Cu₆ZnO₈ [I4/mmm], F-on-O substitution (F_O), 1-in-16 replacement; WC (remark: doubtful: it includes the strain energy of another functional's geometry); substitutional energy: -0.84 eV
Ti₃WNi₂(110) surface [P4/mmm], 8.7 Å slab; SOGGA; electronic density of states near the Fermi level (within about 0.2 eV): 1.391 states/eV per atom
SrZn₃Ga [I4mm], Ge-on-Ga substitution (Ge_Ga), 1-in-5 replacement; r2SCAN+D3(BJ); electronic density of states near the Fermi level (within about 0.4 eV): 0.379 states/eV per atom
Zr₆N₂O(001) surface [Pnnm], 14.6 Å slab; HISS; theoretical bandgap: 0.00 eV
HfZrTaNbSn₂ [C2]; r2SCAN+D3(BJ)-ATM; cell volume per atom: 20.8 A^3/atom
Mg₂CoWO₆ [R3], neutral O vacancy (V_O) (site 1 of 2), 40-site supercell, all Δμ = 0 relative to the elemental phases; DFT-PBEsol; formation energy: 4.99 eV
Ge₂Si₃(110) surface [C2/c], 14.0 Å thick hydrogen-passivated film; DFT (LDA); VBM depth below vacuum: 4.70 eV
Co₆Al₅Ga₃ [Pm]; DFT-r2SCAN; mass density: 6.536 g cm⁻³; mean nearest-neighbour distance: 2.404 Å; length of lattice vector a: 6.807 Å; b-axis length: 3.997 Å; unit-cell parameter c: 6.926 Å; β angle of the conventional unit cell: 109.9 deg